{"formula": "Zn2Cu4MnMg", "sg": "No. 123", "case": "biaxially strained by +3% in the (100) plane", "xc": "PET-OMat-S (machine-learned potential)", "energy relative to the unstrained cell [meV/atom]": 13.10, "mean in-plane stress, positive in tension [GPa]": 4.829}
{"formula": "Nd2CuO4 (neodymium cuprate)", "sg": "No. 139", "case": "P = 6 GPa", "xc": "PBEsol", "net magnetic moment [μB/atom]": 0.80}